First-principles data

Nb1 O8 Ta1 Y2 in C222 was studied in GGA-PBE (remark: doubtful: the cell and its end members may not have kept one structure), where its mixing enthalpy with respect to I4̄m2 YNbO₄ and I4̄m2 YTaO₄ equals 0.304 meV per atom.